Calculated properties

At the r2SCAN level, Zn2SnGeAs4 in I-4, #82 shows an a-axis lattice thermal conductivity at 300 K (r2SCAN, phonon BTE) of 15.52 W/mK, a component of the lattice thermal conductivity tensor along b at 300 K (DFT-r2SCAN, BTE) of 15.52 W/mK, a lattice thermal conductivity κ_L in the c direction at 300 K from the phonon BTE with the r2SCAN functional of 16.24 W/mK, a phonon mean-free-path at a normalised accumulated thermal conductivity of 0.5 at 300 K (Peierls–Boltzmann equation, r²SCAN) of 219.9 nm, an isotropic average of the lattice thermal conductivity tensor at 300 K without isotopic disorder (phonon Boltzmann equation, r2SCAN meta-GGA) of 16.15 W/mK and a fractional four-phonon contribution to the inverse lifetime of heat-carrying phonons at 300 K from Boltzmann transport theory at the r2SCAN level of 8.3 %.
According to r2SCAN+U, LiCrMo2O8 in P-1, #2 has a D_calc of 4.03 g/cm^3 and a decomposition energy ΔE_d (compound minus competing phases) of 0 meV atom⁻¹.
According to r2SCAN, Ce5Zr3O16 in C222, #21 has a B_0 of 165 GPa.
At the r2SCAN level, Zr4AlC3 in P63/mmc shows a shear modulus G of 125 GPa and an E of 299 GPa.
According to r2SCAN+rVV10, AgCuGa2Te2S2 in C2, #5 has a B_0 of 63 GPa.
At the ensemble Monte Carlo (on r2SCAN's valleys corrected by HSE06) level, Ag2InGaSe4 in I-4, #82 shows a drop in electron drift velocity from its peak to its value at twice the peak field of 34 %, a maximum electron drift velocity of 1.90 10⁷ cm/s, a field required for 90% of maximum electron velocity of 12 kV/cm, an electron drift mobility in the field direction from Monte Carlo simulation of 1700 cm2/V·s, an electron peak-velocity field of 15 kV/cm and an average electron energy at 100 kV/cm of 1.153 eV.
At the optB86b-vdW level, Ba2Ga in C2/m, #12 shows a mean atomic volume of 43.8 Å³ per atom.
According to r2SCAN, ScMoSi in P4/nmm, #129 (remark: the magnetic order is undecided) has a maximum local magnetic moment of 0.08 Bohr magnetons, a μ_0M of 0.04 T, a magnitude of the spin polarisation of the Fermi-level density of states of 43 % and an energy advantage of parallel spin alignment over the best alternative arrangement of 2 meV per magnetic atom.
At the the Boltzmann equation for a metal (on r2SCAN's electron-phonon coupling, with PBEsol's spin-orbit correction) level, Hf2ZrIrN in Cmcm, #63 shows an electron λ_mfp (300 K, r2SCAN, any SOC correction applied) of 4.9 nm, a resistivity due to electron-phonon scattering at 300 K of 47.49 μΩ-cm, a ρ(300 K) for 8 nm × 8 nm wire (r2SCAN, SOC-corrected where applicable) of 42.3 μΩ-cm, a r2SCAN Drude scattering time τ of electrons at 300 K, including any SOC correction of 11.0 fs, a resistivity anisotropy ρ_max/ρ_min (r2SCAN, with any spin-orbit correction) of 2.63 and an electrical resistivity due to phonon scattering at 300 K in the direction of highest conductivity (r²SCAN plus any spin-orbit coupling correction) of 30.98 μΩ-cm.
At the r2SCAN+U level, ilmenite-type calcium metaplumbate in R-3, #148 shows a computed minimum vertical gap between the valence and conduction bands of 2.21 eV.
According to derived from AMSET without the carriers' screening of phonons (r2SCAN's bands fitted to HSE06's, with spin-orbit coupling), and from the phonons' Boltzmann equation (r2SCAN), chalcopyrite CdGeP2 in I-42d has a ZT_max (p-type, T = 900 K, κ_ph scaled from 300 K) of 0.6.
At the Boltzmann equation in r2SCAN level, calcium metagermanate wollastonite shows a proportion of κ_L due to wave-like phonon tunnelling at 300 K (Boltzmann equation, r2SCAN) of 21.79 %, a κ_ph anisotropy ratio (max/min, 300 K, r2SCAN-BTE) of 1.40, a lattice thermal conductivity along the least conductive direction at 300 K (BTE, r2SCAN) of 2.19 W/mK, an average phonon broadening relative to mode frequency at 300 K from the BTE with the r2SCAN functional of 4.12 %, an orientation-averaged phonon thermal conductivity at 300 K from r²SCAN Boltzmann transport calculations of 2.65 W/mK and an average lattice thermal conductivity at 300 K for a grain size of 20 nm (r2SCAN) of 1.42 W/mK.
Experiment gives Sc2Si2O7 (C2/m) a refractive index of 1.809 (thortveitite, single crystal, at 589 nm, greatest principal value). At the an independent-particle absorption spectrum (r2SCAN, shifted to HSE06's gap) level, thortveitite (scandium disilicate) (gap: HSE06, wavelength: 589, thickness: 500) shows a computed absorption onset relative to the band gap of 0.31 eV, a real refractive index (589 nm) of 1.78 and a refractive-index anisotropy at 589 nm of 0.062.
At the r2SCAN+rVV10 level, Tl2Cu2SnTe4 in Fmm2, #42 shows a mean atomic volume of 28.2 Å³ per atom.
According to r2SCAN+rVV10, Sc6Sb5Te in C2/m, #12 has a mean atomic volume of 25.1 Å³ per atom.
As measured, LaS (Fm-3m) has a formation enthalpy of -472.4 kJ/mol (cubic, 298 K). According to r2SCAN, NaCl-type lanthanum monosulfide has an enthalpy of formation of -2.44 eV per atom.
At the PBEsol level, ErNiGa4 in Cmcm, #63 shows a B_0 of 102 GPa.
According to HSE06, Rb3NaTe2 in Ibam has a total magnetic moment per atom of 0.00 μB/atom.
Experimentally, GeTe (rhombohedral, R3m) has a thermal conductivity of 3.37 W/(m K) (polycrystal, 7.8e+20 carriers per cm³, 298 K, lattice part). At the Boltzmann equation in PET-MAD, on a structure that the potential relaxed and DFT didn't level, germanium telluride in R3m, #160 (temperature: 300) shows a mean LTC at 300 K (phonon Boltzmann equation, machine-learned force field) of 4.41 W/mK, a lattice thermal conductivity (LTC) along the highest-LTC direction, MLFF-based BTE, 300 K of 5.22 W/mK, a phonon thermal conductivity κ_ph in the direction where it is lowest, from the Boltzmann equation with an ML potential at 300 K of 2.80 W/mK, a MLIP-based Boltzmann-transport lattice thermal conductivity anisotropy (highest/lowest direction) at 300 K of 1.86, an orientation-averaged phonon thermal conductivity at 300 K excluding phonon-isotope scattering (BTE with MLIP force constants) of 4.57 W/mK and an average phonon linewidth as a percentage of frequency at 300 K from a BTE calculation with a machine learning potential (MLP) of 1.33 %.
At the HSE06 level, Cu2ZnSiTe2S2 in Fmm2 shows a mean atomic volume of 22.4 Å³ per atom.
According to r2SCAN, Rh8Sn in I4/mmm, #139 (remark: the magnetic order is undecided) has a total magnetic moment per atom of 0.23 μB/atom.
According to perturbation theory (r2SCAN), high-temperature clinoenstatite (magnesium metasilicate) in C2/c, #15 has an ε_∞ (AMSET input) of 2.7.
According to r2SCAN, the BaPd2InSn(001) surface in P4/nmm, #129 has a surface energy of 0.82 J/m2.
According to r2SCAN, the BaCu2GeS4(0001) surface in P3_121, #152 has a surface energy of 0.57 J/m2.